When InGaPAs (space group Pmm2) is calculated with M06-SX, the calculated band gap is 1.28 eV.
We ran HSE12s on Nb4CoIr3 (space group I4/mmm) and found that its calculated band gap is 0.00 eV.